DFT results

## Ru3Cr (Pmmn, #59)
LDA (VWN) results
density of states within about 0.2 eV of the Fermi level: 0.987 states/eV per atom

## Al3Cu3Pt (R3m, #160)
SevenNet-l3i5 (machine-learned potential) results
elastic constant C44: 44.85 GPa
Poisson's ratio (Hill average): 0.355
longitudinal speed of sound in a polycrystal: 4.890 km/s
transverse speed of sound in a polycrystal: 2.317 km/s
elastic Debye temperature: 323.4 K